Relaxed structures from a DFT study of these cases:
- tricarbonyl(2,3-dimethylbutadiene)ruthenium adsorbed on amorphous Si2N2O with 1.7 NH2, 3.4 OH and 3.4 NH per nm²
- the reaction Ru(dmbd)(CO)3 → Ru(dmbd)(CO)2* + CO (Ru(dmbd)(CO)3 = tricarbonyl(2,3-dimethylbutadiene)ruthenium) on amorphous Si2N2O with 1.7 NH2, 3.4 OH and 3.4 NH per nm²
- the reaction N-H* + Ru(dmbd)(CO)3 → N-Ru(CO)3(dmbd·H)* (Ru(dmbd)(CO)3 = tricarbonyl(2,3-dimethylbutadiene)ruthenium) on amorphous Si2N2O with 1.7 NH2, 3.4 OH and 3.4 NH per nm²
- the reaction O-H* + Ru(dmbd)(CO)3 → O-Ru(CO)3(dmbd·H)* (Ru(dmbd)(CO)3 = tricarbonyl(2,3-dimethylbutadiene)ruthenium) on amorphous Si2N2O with 1.7 NH2, 3.4 OH and 3.4 NH per nm²

They can include metastable forms and reference structures, such as a clean host or a free molecule. Learned potentials proposed many of the starting structures, and made any amorphous part.

A slab (C9H34N38O21RuSi35), relaxed in r2SCAN+rVV10 with the first 43 atoms held:
138
Lattice="10.922 0 0 0.0679 10.7905 0 0 0 32.5" pbc="T T F"
H 0.708 9.594 6
H 10.115 7.177 6.79
N 0.896 10.101 6.853
H 7.608 5.787 6.981
H 4.85 7.588 7.139
H 3.106 3.447 7.18
H 0.412 4.178 7.15
H 6.426 8.573 7.28
H 3.903 5.499 7.486
H 7.761 3.693 7.649
O 9.733 1.228 7.785
H 4.053 0.94 7.923
N 7.094 8.241 7.956
Si 10.594 10.637 7.956
N 2.712 3.195 8.079
Si 4.576 6.609 8.206
Si 7.427 6.565 8.23
Si 10.137 7.73 8.165
N 9.49 9.339 8.226
N 7.232 0.273 8.261
Si 1.631 9.395 8.302
H 3.095 9.39 8.338
N 7.762 3.068 8.436
Si 1.142 3.917 8.402
H 6.286 0.528 8.525
Si 8.35 1.5 8.583
N 0.922 7.84 8.628
Si 3.59 1.934 8.909
Si 7.85 9.495 8.861
N 6.018 6.035 9.082
N 8.939 6.819 9.06
N 0.775 10.541 9.269
N 3.588 7.161 9.469
O 0.424 2.97 9.571
N 1.164 5.246 9.554
Si 1.85 6.815 9.665
O 4.874 2.335 9.835
O 2.588 1.441 10.069
Si 8.107 3.356 10.133
N 8.503 1.684 10.304
N 9.365 4.446 10.44
Si 9.002 6.091 10.548
Si 0.161 4.258 10.594
Si 1.458 0.44 10.608
N 7.65 9.659 10.614
Si 6.16 5.465 10.727
N 6.686 3.828 10.954
Si 3.833 7.179 11.189
Si 7.764 0.538 11.256
Si 5.566 2.566 11.291
O 10.336 6.607 11.29
N 2.103 7.259 11.347
O 2.448 10.036 11.274
N 7.521 6.309 11.38
O 4.796 5.894 11.498
N 0.43 1.042 11.884
N 6.265 1.109 11.972
O 4.388 8.376 12.146
Si 1.804 8.781 12.072
N 0.132 9.107 12.077
O 4.598 3.367 12.3
N 0.42 4.019 12.321
Si 7.956 9.214 12.329
N 8.797 10.731 12.537
Si 10.419 7.639 12.552
Si 10.465 10.615 12.68
Si 0.832 2.417 12.866
Si 7.993 6.408 13.022
N 8.819 7.911 12.972
N 2.451 2.229 13.323
N 6.637 9.345 13.436
Si 5.927 0.193 13.468
Si 3.677 3.377 13.601
Si 10.742 5.071 13.704
N 0.363 6.737 13.698
N 2.306 8.683 13.725
Si 3.984 8.982 13.664
N 8.978 5.153 13.752
N 4.312 10.69 13.776
O 3.164 4.819 14.106
O 10.896 2.152 14.26
N 6.848 6.44 14.264
O 10.727 10.475 14.307
Si 3.243 1.139 14.424
O 6.605 1.041 14.701
Si 6.451 8.088 14.704
Si 1.366 7.671 14.777
N 4.364 2.436 14.887
O 6.751 3.77 14.974
Si 7.718 5.079 14.991
N 4.778 8.208 14.952
Si 0.328 0.885 15.231
N 0.591 4.576 15.158
Si 6.007 2.381 15.414
H 4.26 7.435 15.367
N 2.009 0.707 15.529
H 0.327 3.677 15.531
Si 2.234 5.01 15.468
H 10.765 9.096 15.489
N 2.342 6.676 15.777
O 0.461 8.464 15.884
O 7.36 8.465 16.01
H 2.226 0.032 16.255
H 3.36 3.393 16.436
H 7.819 7.705 16.396
N 8.37 5.399 16.531
H 9.377 5.479 16.588
H 9.54 0.894 16.656
O 10.5 0.967 16.664
O 2.793 4.132 16.715
H 2.294 6.939 16.756
H 3.765 9.354 16.853
N 6.269 2.196 17.087
H 7.995 4.948 17.351
H 5.621 9.697 17.373
H 6.085 1.294 17.504
O 5.392 6.003 17.529
H 2.096 9.044 17.531
H 5.995 2.938 17.713
C 3.126 9.322 17.73
C 4.953 6.832 18.192
C 5.684 9.767 18.452
H 6.701 9.806 18.828
C 3.328 10.224 18.831
H 1.891 1.043 19.071
C 4.68 10.45 19.22
Ru 4.288 8.264 19.271
H 1.261 10.253 19.382
C 2.09 0.065 19.523
C 2.732 7.432 20.008
H 5.018 1.572 20.073
C 4.982 0.524 20.389
O 1.774 6.951 20.413
H 2.251 0.215 20.589
H 5.971 0.26 20.762
C 5.331 7.941 20.839
H 4.271 0.454 21.21
O 5.972 7.774 21.774

A slab (C9H34N38O21RuSi35), relaxed in r2SCAN+rVV10 with the first 43 atoms held:
138
Lattice="10.922 0 0 0.0679 10.7905 0 0 0 32.5" pbc="T T F"
H 0.708 9.594 6
H 10.115 7.177 6.79
N 0.896 10.101 6.853
H 7.608 5.787 6.981
H 4.85 7.588 7.139
H 3.106 3.447 7.18
H 0.412 4.178 7.15
H 6.426 8.573 7.28
H 3.903 5.499 7.486
H 7.761 3.693 7.649
O 9.733 1.228 7.785
H 4.053 0.94 7.923
N 7.094 8.241 7.956
Si 10.594 10.637 7.956
N 2.712 3.195 8.079
Si 4.576 6.609 8.206
Si 7.427 6.565 8.23
Si 10.137 7.73 8.165
N 9.49 9.339 8.226
N 7.232 0.273 8.261
Si 1.631 9.395 8.302
H 3.095 9.39 8.338
N 7.762 3.068 8.436
Si 1.142 3.917 8.402
H 6.286 0.528 8.525
Si 8.35 1.5 8.583
N 0.922 7.84 8.628
Si 3.59 1.934 8.909
Si 7.85 9.495 8.861
N 6.018 6.035 9.082
N 8.939 6.819 9.06
N 0.775 10.541 9.269
N 3.588 7.161 9.469
O 0.424 2.97 9.571
N 1.164 5.246 9.554
Si 1.85 6.815 9.665
O 4.874 2.335 9.835
O 2.588 1.441 10.069
Si 8.107 3.356 10.133
N 8.503 1.684 10.304
N 9.365 4.446 10.44
Si 9.002 6.091 10.548
Si 0.161 4.258 10.594
Si 1.456 0.442 10.608
N 7.65 9.658 10.612
Si 6.162 5.466 10.729
N 6.686 3.829 10.954
Si 3.833 7.178 11.186
Si 7.763 0.538 11.254
Si 5.567 2.565 11.291
O 10.336 6.604 11.294
N 2.102 7.256 11.347
O 2.449 10.037 11.269
N 7.523 6.31 11.387
O 4.797 5.894 11.5
N 0.429 1.041 11.886
N 6.266 1.109 11.972
O 4.389 8.384 12.128
Si 1.803 8.782 12.063
N 0.132 9.108 12.067
O 4.598 3.361 12.302
N 0.422 4.019 12.323
Si 7.957 9.213 12.325
N 8.795 10.731 12.534
Si 10.424 7.641 12.552
Si 10.462 10.612 12.677
Si 0.829 2.415 12.871
Si 8.006 6.414 13.027
N 8.825 7.917 12.973
N 2.449 2.229 13.325
N 6.636 9.341 13.428
Si 5.927 0.189 13.464
Si 3.678 3.372 13.603
Si 3.983 8.982 13.646
Si 10.751 5.074 13.708
N 8.988 5.155 13.75
N 0.364 6.746 13.708
N 2.307 8.685 13.714
N 4.312 10.687 13.762
O 3.178 4.82 14.104
O 10.896 2.144 14.266
N 6.878 6.449 14.287
O 10.711 10.461 14.305
Si 3.238 1.128 14.417
O 6.6 1.027 14.707
Si 6.443 8.092 14.697
Si 1.379 7.679 14.778
N 4.356 2.424 14.891
O 6.728 3.756 14.872
N 4.769 8.186 14.92
Si 7.713 5.047 14.972
Si 0.317 0.867 15.23
N 0.611 4.574 15.155
H 4.236 7.431 15.349
Si 6.008 2.382 15.391
N 2.001 0.672 15.506
H 0.334 3.686 15.544
Si 2.251 5.014 15.466
H 10.792 9.096 15.529
N 2.36 6.682 15.774
O 0.512 8.482 15.911
O 7.308 8.532 16.016
H 2.281 10.742 16.187
H 3.358 3.386 16.431
H 7.719 7.809 16.502
N 8.271 5.225 16.567
H 9.57 0.75 16.729
O 10.512 0.938 16.671
O 2.829 4.15 16.716
H 9.222 5.547 16.692
H 2.286 6.943 16.751
H 4.734 9.834 16.83
N 6.316 2.278 17.065
H 8.061 4.489 17.227
H 4.017 0.635 17.453
H 6.192 1.378 17.51
H 5.257 8.042 17.485
H 5.957 3.001 17.673
C 4.291 10.379 17.657
H 1.256 10.069 18.327
C 4.97 7.915 18.52
C 3.351 9.73 18.538
O 8.209 10.208 18.495
H 2.093 0.7 18.828
C 7.141 10.068 18.885
H 5.321 6.997 18.979
C 3.715 8.428 18.991
C 2.083 10.411 18.96
H 2.097 7.099 19.404
Ru 5.344 9.854 19.513
C 2.871 7.646 19.953
H 1.812 10.205 19.994
C 5.024 0.808 20.244
H 3.475 6.908 20.48
O 4.861 1.879 20.621
H 2.368 8.275 20.685
C 5.732 9.066 21.213
O 5.951 8.565 22.22

A slab (C9H34N38O21RuSi35), relaxed in r2SCAN+rVV10 with the first 43 atoms held:
138
Lattice="10.922 0 0 0.0679 10.7905 0 0 0 32.5" pbc="T T F"
H 0.708 9.594 6
H 10.115 7.177 6.79
N 0.896 10.101 6.853
H 7.608 5.787 6.981
H 4.85 7.588 7.139
H 3.106 3.447 7.18
H 0.412 4.178 7.15
H 6.426 8.573 7.28
H 3.903 5.499 7.486
H 7.761 3.693 7.649
O 9.733 1.228 7.785
H 4.053 0.94 7.923
N 7.094 8.241 7.956
Si 10.594 10.637 7.956
N 2.712 3.195 8.079
Si 4.576 6.609 8.206
Si 7.427 6.565 8.23
Si 10.137 7.73 8.165
N 9.49 9.339 8.226
N 7.232 0.273 8.261
Si 1.631 9.395 8.302
H 3.095 9.39 8.338
N 7.762 3.068 8.436
Si 1.142 3.917 8.402
H 6.286 0.528 8.525
Si 8.35 1.5 8.583
N 0.922 7.84 8.628
Si 3.59 1.934 8.909
Si 7.85 9.495 8.861
N 6.018 6.035 9.082
N 8.939 6.819 9.06
N 0.775 10.541 9.269
N 3.588 7.161 9.469
O 0.424 2.97 9.571
N 1.164 5.246 9.554
Si 1.85 6.815 9.665
O 4.874 2.335 9.835
O 2.588 1.441 10.069
Si 8.107 3.356 10.133
N 8.503 1.684 10.304
N 9.365 4.446 10.44
Si 9.002 6.091 10.548
Si 0.161 4.258 10.594
Si 1.459 0.438 10.608
N 7.653 9.656 10.612
Si 6.164 5.469 10.731
N 6.687 3.829 10.955
Si 3.834 7.178 11.189
Si 7.764 0.536 11.255
Si 5.567 2.565 11.291
O 10.339 6.614 11.281
N 2.103 7.26 11.347
O 2.454 10.037 11.274
N 7.522 6.316 11.393
O 4.797 5.893 11.5
N 0.43 1.038 11.883
N 6.264 1.105 11.97
O 4.387 8.373 12.147
Si 1.815 8.783 12.075
N 0.143 9.111 12.089
O 4.597 3.362 12.301
N 0.434 4.016 12.312
Si 7.958 9.208 12.323
Si 10.433 7.638 12.548
N 8.797 10.728 12.535
Si 10.463 10.616 12.684
Si 0.837 2.414 12.857
Si 8.012 6.419 13.035
N 8.836 7.92 12.979
N 2.453 2.222 13.321
N 6.636 9.328 13.426
Si 5.928 0.178 13.462
Si 3.677 3.369 13.602
N 8.996 5.142 13.713
Si 10.753 5.065 13.689
N 0.377 6.727 13.686
N 2.314 8.675 13.728
Si 3.991 8.969 13.672
N 4.314 10.679 13.771
O 3.17 4.816 14.108
O 10.895 2.158 14.247
N 6.929 6.461 14.338
O 10.706 10.49 14.32
Si 3.239 1.124 14.421
O 6.61 1.025 14.696
Si 6.452 8.099 14.735
O 6.714 3.756 14.831
Si 1.37 7.663 14.774
N 4.357 2.422 14.889
Si 7.751 5.009 14.959
N 4.783 8.19 14.954
N 0.594 4.568 15.146
Si 0.325 0.904 15.233
Si 6.011 2.383 15.368
H 4.253 7.465 15.431
H 10.85 9.167 15.418
N 2.003 0.692 15.52
H 0.311 3.683 15.535
Si 2.23 5.004 15.46
N 2.33 6.669 15.794
O 0.442 8.466 15.852
O 7.24 8.565 16.092
H 2.209 0.005 16.238
H 8.17 8.334 16.162
H 3.324 3.36 16.43
N 8.402 5.007 16.518
H 9.536 0.958 16.658
O 10.496 1.017 16.661
O 2.794 4.126 16.709
H 9.353 5.318 16.655
H 2.189 6.918 16.768
N 6.332 2.283 17.045
H 8.155 4.255 17.145
H 6.311 6.295 17.395
H 6.255 1.374 17.481
H 4.58 5.703 17.483
H 5.932 2.989 17.649
O 3.136 9.401 17.581
C 5.447 6.082 18.013
C 3.764 8.727 18.267
H 3.045 5.592 18.728
H 7.845 5.823 19.139
O 7.41 9.184 19.231
C 6.423 8.608 19.312
C 5.727 5.626 19.35
Ru 4.784 7.627 19.441
H 7.315 4.232 19.678
C 3.346 5.968 19.698
C 7.129 5.308 19.78
C 4.616 5.567 20.242
H 2.533 6.071 20.408
H 7.329 5.577 20.816
C 4.292 8.468 21.084
C 4.747 5.164 21.68
H 4.666 4.076 21.762
H 5.695 5.462 22.124
O 3.977 8.936 22.082
H 3.938 5.594 22.271

A slab (C9H34N38O21RuSi35), relaxed in r2SCAN+rVV10 with the first 43 atoms held:
138
Lattice="10.922 0 0 0.0679 10.7905 0 0 0 32.5" pbc="T T F"
H 0.708 9.594 6
H 10.115 7.177 6.79
N 0.896 10.101 6.853
H 7.608 5.787 6.981
H 4.85 7.588 7.139
H 3.106 3.447 7.18
H 0.412 4.178 7.15
H 6.426 8.573 7.28
H 3.903 5.499 7.486
H 7.761 3.693 7.649
O 9.733 1.228 7.785
H 4.053 0.94 7.923
N 7.094 8.241 7.956
Si 10.594 10.637 7.956
N 2.712 3.195 8.079
Si 4.576 6.609 8.206
Si 7.427 6.565 8.23
Si 10.137 7.73 8.165
N 9.49 9.339 8.226
N 7.232 0.273 8.261
Si 1.631 9.395 8.302
H 3.095 9.39 8.338
N 7.762 3.068 8.436
Si 1.142 3.917 8.402
H 6.286 0.528 8.525
Si 8.35 1.5 8.583
N 0.922 7.84 8.628
Si 3.59 1.934 8.909
Si 7.85 9.495 8.861
N 6.018 6.035 9.082
N 8.939 6.819 9.06
N 0.775 10.541 9.269
N 3.588 7.161 9.469
O 0.424 2.97 9.571
N 1.164 5.246 9.554
Si 1.85 6.815 9.665
O 4.874 2.335 9.835
O 2.588 1.441 10.069
Si 8.107 3.356 10.133
N 8.503 1.684 10.304
N 9.365 4.446 10.44
Si 9.002 6.091 10.548
Si 0.161 4.258 10.594
Si 1.457 0.441 10.607
N 7.65 9.658 10.616
Si 6.161 5.466 10.728
N 6.686 3.828 10.954
Si 3.834 7.181 11.187
Si 7.763 0.537 11.256
Si 5.567 2.564 11.291
O 10.336 6.606 11.292
N 2.102 7.258 11.347
O 2.449 10.037 11.269
N 7.521 6.311 11.383
O 4.796 5.895 11.499
N 0.43 1.042 11.884
N 6.265 1.107 11.972
O 4.388 8.383 12.136
Si 1.804 8.784 12.066
N 0.132 9.111 12.071
O 4.599 3.364 12.301
N 0.427 4.019 12.32
Si 7.954 9.213 12.332
N 8.796 10.731 12.538
Si 10.422 7.643 12.55
Si 10.463 10.616 12.68
Si 0.836 2.415 12.866
Si 7.998 6.414 13.023
N 8.823 7.915 12.974
N 2.454 2.225 13.33
N 6.638 9.337 13.445
Si 5.929 0.185 13.468
Si 3.681 3.37 13.604
Si 10.745 5.077 13.695
N 8.986 5.153 13.735
N 0.364 6.745 13.701
N 2.305 8.689 13.717
Si 3.983 8.982 13.657
N 4.314 10.688 13.772
O 3.167 4.812 14.11
O 10.902 2.151 14.261
N 6.872 6.442 14.283
O 10.722 10.474 14.308
Si 3.245 1.132 14.431
O 6.612 1.03 14.7
Si 6.436 8.081 14.721
Si 1.374 7.679 14.774
N 4.367 2.432 14.893
O 6.772 3.746 14.921
N 4.763 8.189 14.935
Si 7.733 5.057 14.978
Si 0.329 0.882 15.232
N 0.584 4.581 15.154
H 4.231 7.427 15.35
Si 6.018 2.377 15.397
N 2.008 0.694 15.529
H 0.33 3.671 15.506
Si 2.227 5.01 15.459
H 10.802 9.112 15.52
N 2.349 6.675 15.769
O 0.502 8.478 15.903
O 7.277 8.46 16.075
H 2.226 0.021 16.256
H 3.345 3.391 16.428
H 7.85 7.753 16.397
N 8.405 5.315 16.522
H 9.533 0.897 16.643
H 9.414 5.407 16.553
O 10.492 0.975 16.658
O 2.766 4.12 16.713
H 2.302 6.953 16.743
O 5.434 5.482 17.029
N 6.295 2.204 17.073
H 8.073 4.772 17.305
H 6.125 1.293 17.475
O 3.902 9.975 17.587
H 5.962 2.926 17.695
C 5.069 6.232 17.819
C 4.128 8.994 18.137
H 2.064 5.932 18.557
Ru 4.499 7.434 19.18
H 3.277 4.081 19.279
C 2.451 6.592 19.325
H 1.776 7.39 19.612
C 6.307 7.881 19.602
O 7.384 8.151 19.884
C 3.473 4.466 20.28
C 3.286 5.954 20.304
H 4.469 4.157 20.593
H 2.695 8.581 20.905
H 2.751 3.998 20.957
C 3.702 8.221 21.078
C 3.95 6.812 21.229
H 4.312 8.884 21.681
H 5.451 5.425 21.96
C 4.892 6.303 22.278
H 5.601 7.079 22.564
H 4.326 6.031 23.175

A slab (C9H34N38O21RuSi35), relaxed in r2SCAN+rVV10 with the first 43 atoms held:
138
Lattice="10.922 0 0 0.0679 10.7905 0 0 0 32.5" pbc="T T F"
H 0.708 9.594 6
H 10.115 7.177 6.79
N 0.896 10.101 6.853
H 7.608 5.787 6.981
H 4.85 7.588 7.139
H 3.106 3.447 7.18
H 0.412 4.178 7.15
H 6.426 8.573 7.28
H 3.903 5.499 7.486
H 7.761 3.693 7.649
O 9.733 1.228 7.785
H 4.053 0.94 7.923
N 7.094 8.241 7.956
Si 10.594 10.637 7.956
N 2.712 3.195 8.079
Si 4.576 6.609 8.206
Si 7.427 6.565 8.23
Si 10.137 7.73 8.165
N 9.49 9.339 8.226
N 7.232 0.273 8.261
Si 1.631 9.395 8.302
H 3.095 9.39 8.338
N 7.762 3.068 8.436
Si 1.142 3.917 8.402
H 6.286 0.528 8.525
Si 8.35 1.5 8.583
N 0.922 7.84 8.628
Si 3.59 1.934 8.909
Si 7.85 9.495 8.861
N 6.018 6.035 9.082
N 8.939 6.819 9.06
N 0.775 10.541 9.269
N 3.588 7.161 9.469
O 0.424 2.97 9.571
N 1.164 5.246 9.554
Si 1.85 6.815 9.665
O 4.874 2.335 9.835
O 2.588 1.441 10.069
Si 8.107 3.356 10.133
N 8.503 1.684 10.304
N 9.365 4.446 10.44
Si 9.002 6.091 10.548
Si 0.161 4.258 10.594
Si 1.456 0.441 10.61
N 7.651 9.661 10.609
Si 6.163 5.467 10.729
N 6.687 3.829 10.953
Si 3.831 7.172 11.186
Si 7.765 0.54 11.257
Si 5.567 2.569 11.289
O 10.334 6.608 11.296
N 2.1 7.253 11.347
O 2.447 10.033 11.269
N 7.524 6.309 11.389
O 4.796 5.89 11.498
N 0.431 1.038 11.892
N 6.268 1.116 11.977
O 4.387 8.373 12.132
Si 1.802 8.779 12.066
N 0.132 9.108 12.079
O 4.59 3.366 12.289
N 0.417 4.022 12.324
Si 7.959 9.208 12.312
N 8.794 10.727 12.536
Si 10.423 7.639 12.56
Si 10.462 10.612 12.686
Si 0.828 2.421 12.871
Si 8.01 6.408 13.031
N 8.822 7.916 12.975
N 2.449 2.236 13.325
Si 5.916 0.175 13.449
N 6.625 9.332 13.398
Si 3.685 3.372 13.599
Si 3.98 8.975 13.647
Si 10.743 5.073 13.722
N 0.362 6.745 13.715
N 2.307 8.676 13.716
N 4.303 10.679 13.743
N 8.983 5.156 13.766
O 3.197 4.821 14.111
O 10.895 2.146 14.265
N 6.86 6.446 14.276
O 10.696 10.466 14.32
Si 3.242 1.126 14.402
O 6.585 0.96 14.735
Si 6.443 8.088 14.673
O 6.8 3.683 14.771
Si 1.382 7.672 14.784
N 4.378 2.41 14.868
N 4.774 8.198 14.932
Si 7.672 5.046 14.972
N 0.628 4.563 15.148
Si 0.324 0.875 15.23
Si 6.034 2.369 15.362
H 4.245 7.442 15.365
N 2.008 0.662 15.491
Si 2.26 5.008 15.467
H 10.804 9.093 15.54
H 0.337 3.696 15.568
N 2.368 6.677 15.779
O 0.537 8.492 15.921
O 7.379 8.453 15.968
H 7.513 9.388 16.148
H 2.28 10.706 16.147
H 3.398 3.402 16.449
N 8.017 5.225 16.617
O 10.544 0.97 16.683
O 2.831 4.142 16.718
H 9.593 0.852 16.765
H 2.26 6.926 16.756
H 4.729 9.887 16.812
H 8.456 6.085 16.917
N 6.361 2.351 17.032
H 8.351 4.433 17.146
H 4.002 0.689 17.423
H 6.26 3.218 17.542
H 5.316 8.111 17.489
H 6.054 1.571 17.597
C 4.307 10.443 17.644
O 8.17 10.369 18.22
H 1.3 10.092 18.384
C 5.053 8.006 18.532
C 3.401 9.791 18.558
C 7.157 10.214 18.742
H 2.122 0.746 18.839
H 5.436 7.106 19
C 3.801 8.504 19.024
C 2.132 10.459 18.994
H 2.243 7.128 19.501
Ru 5.418 9.969 19.479
C 2.998 7.726 20.023
H 1.886 10.269 20.038
C 5.056 0.911 20.236
H 3.636 7.032 20.57
O 4.863 1.961 20.653
H 2.477 8.36 20.738
C 5.889 9.191 21.166
O 6.16 8.692 22.16

A slab (C9H34N38O21RuSi35), relaxed in r2SCAN+rVV10 with the first 43 atoms held:
138
Lattice="10.922 0 0 0.0679 10.7905 0 0 0 32.5" pbc="T T F"
H 0.708 9.594 6
H 10.115 7.177 6.79
N 0.896 10.101 6.853
H 7.608 5.787 6.981
H 4.85 7.588 7.139
H 3.106 3.447 7.18
H 0.412 4.178 7.15
H 6.426 8.573 7.28
H 3.903 5.499 7.486
H 7.761 3.693 7.649
O 9.733 1.228 7.785
H 4.053 0.94 7.923
N 7.094 8.241 7.956
Si 10.594 10.637 7.956
N 2.712 3.195 8.079
Si 4.576 6.609 8.206
Si 7.427 6.565 8.23
Si 10.137 7.73 8.165
N 9.49 9.339 8.226
N 7.232 0.273 8.261
Si 1.631 9.395 8.302
H 3.095 9.39 8.338
N 7.762 3.068 8.436
Si 1.142 3.917 8.402
H 6.286 0.528 8.525
Si 8.35 1.5 8.583
N 0.922 7.84 8.628
Si 3.59 1.934 8.909
Si 7.85 9.495 8.861
N 6.018 6.035 9.082
N 8.939 6.819 9.06
N 0.775 10.541 9.269
N 3.588 7.161 9.469
O 0.424 2.97 9.571
N 1.164 5.246 9.554
Si 1.85 6.815 9.665
O 4.874 2.335 9.835
O 2.588 1.441 10.069
Si 8.107 3.356 10.133
N 8.503 1.684 10.304
N 9.365 4.446 10.44
Si 9.002 6.091 10.548
Si 0.161 4.258 10.594
Si 1.458 0.441 10.608
N 7.65 9.657 10.613
Si 6.163 5.466 10.729
N 6.686 3.828 10.954
Si 3.836 7.177 11.187
Si 7.763 0.536 11.253
Si 5.565 2.566 11.292
O 10.34 6.61 11.282
N 2.104 7.258 11.346
O 2.452 10.038 11.27
N 7.523 6.312 11.388
O 4.796 5.89 11.498
N 0.431 1.04 11.886
N 6.265 1.107 11.967
O 4.394 8.375 12.14
Si 1.811 8.783 12.067
N 0.139 9.109 12.08
O 4.596 3.361 12.304
N 0.422 4.015 12.321
Si 7.958 9.212 12.327
Si 10.427 7.638 12.545
N 8.797 10.73 12.533
Si 10.463 10.615 12.679
Si 0.834 2.415 12.868
Si 8.003 6.419 13.03
N 8.83 7.916 12.971
N 2.452 2.227 13.327
N 6.64 9.339 13.435
Si 5.931 0.186 13.461
Si 3.677 3.375 13.607
Si 10.744 5.067 13.703
N 8.984 5.152 13.741
N 0.37 6.731 13.689
N 2.316 8.676 13.717
Si 3.994 8.976 13.66
N 4.316 10.686 13.76
O 3.168 4.82 14.115
O 10.906 2.15 14.267
N 6.88 6.454 14.295
O 10.713 10.48 14.31
Si 3.246 1.127 14.417
O 6.612 1.032 14.691
Si 6.453 8.1 14.722
O 6.709 3.753 14.838
Si 1.374 7.666 14.76
N 4.354 2.426 14.895
Si 7.705 5.034 14.959
N 4.778 8.205 14.95
Si 0.332 0.881 15.236
N 0.595 4.574 15.157
Si 6.007 2.378 15.38
H 4.25 7.464 15.403
H 10.794 9.129 15.41
N 2.017 0.674 15.517
H 0.315 3.688 15.547
Si 2.233 5.012 15.473
N 2.33 6.681 15.793
O 0.459 8.486 15.841
O 7.348 8.529 16.023
H 2.289 10.758 16.216
H 3.32 3.371 16.441
H 7.741 7.798 16.512
N 8.271 5.161 16.555
H 9.589 0.801 16.739
O 10.536 0.963 16.679
O 2.806 4.146 16.723
H 9.234 5.442 16.684
H 2.184 6.924 16.767
N 6.313 2.251 17.049
H 8.028 4.415 17.192
H 6.49 1.339 17.442
H 5.84 2.845 17.712
H 10.53 7.54 17.766
H 0.806 9.108 18
O 8.312 10.663 18.28
H 9.488 6.396 18.741
C 10.253 7.165 18.745
C 8.93 9.984 18.971
C 0.982 9.283 19.054
H 1.523 10.197 19.279
C 0.309 7.066 19.796
C 1.181 8.184 19.957
Ru 9.999 8.886 20.103
H 1.091 5.146 20.281
H 10.318 5.356 20.703
C 0.363 5.858 20.683
H 3.136 7.767 20.698
C 2.216 8.252 21.04
C 8.61 8.027 21.094
H 2.461 9.289 21.267
C 10.345 10.165 21.48
H 0.653 6.09 21.706
O 7.772 7.484 21.657
H 1.905 7.761 21.96
O 10.517 0.147 22.293
